wurtzite AlN(0001) capacitor with short-circuited Ag(111) electrodes, monodomain ferroelectric 8 cation layers thick, fcc Ag constrained to its in-plane lattice, abrupt interfaces | RPBE on r2SCAN+rVV10 geometries (remark: not checked against measurements; the electrode is strained by up to 5.3%; an electrode reconstructed) | out-of-plane internal field E_int in the film (positive if parallel to the polarization) -6.9 MV/cm
gas-phase reaction ZnBr2 → ZnBr + Br | a collision-limit estimate on PBE0-D3(BJ) (remark: not checked against measurements) | log10 k∞ (s⁻¹), upper bound, 200 °C -23.5 | log10 k∞ (s⁻¹), upper bound, 300 °C -16.4 | log10 k∞ (s⁻¹), upper bound, 400 °C -11.5